Calculated properties

| compound | symmetry | case | theory | result |
|---|---|---|---|---|
| tetragonal Ru$_4$LiGaGe$_2$ | P4/mmm, tetragonal | - | r²SCAN | calculated density 9.891 g/cm^3; mean nearest-neighbour (NN) spacing 2.570 Å; lattice parameter a 4.213 Å; c-axis lattice parameter 5.922 Å; ⟨d$_{NN}$⟩ (Ru site, 8-fold coordination) 2.575 Å |
| monoclinic Sc$_4$PSeS$_2$ | P2/m, monoclinic | +1% biaxial strain in the (100) plane | PET-OMat-S (machine-learned potential) | V/N 19.0 A^3/atom |